compound	functional	rms radius [nm]
magnesium-doped GaP with a dopant concentration of 1×10¹³ cm⁻³ under an applied strain of +0.39%	effective-mass theory with HSE06 parameters	2.48